DFT results

Task: estimate the hybrid DFT (HSE06) result for cubic Hf2 O7 Sm2 (Fd-3m, no. 227).
Answer: volume 13.5 A^3/atom

Task: estimate the DFT (r2SCAN) result for orthorhombic S1 Ta2 (Pbcm, no. 57).
Answer: elongation of the equilibrium morphology 1.6, equilibrium morphology flatness 1.472, fraction of the Wulff shape covered by the predominant {hkl} family 46 %, ⟨γ⟩_Wulff 1.03 J/m2, formation energy E_f of 5 nm NPs -0.537 eV atom⁻¹ and degree of sphericity of the equilibrium crystal habit 0.79